the reaction Mo(C6H6)2* → Mo(cyclo[CCHCHCHCHCH])(C6H6)* + H* on Mo(110) precovered with 4.6 NH per nm² (1.75 nm² cell) was studied in rev-vdW-DF2 (remark: this method missed its lab check on clean surfaces' barriers), where its reaction barrier measured from the adsorbed reactant equals 0.89 eV and its E_TS(covered) − E_TS(clean), both relative to the gas phase equals 0.79 eV.